1. Mo1 Nb1 P4 Ta2 [P3m1]: DFT-LDA mean density of states in a window of roughly ±0.2 eV centred on E$_F$ 0.315 states/eV per atom
2. LuNaSSe [#109], +1.5% uniaxial strain along [110]: DFT (PBE) cell volume per atom 23.2 Å^3/atom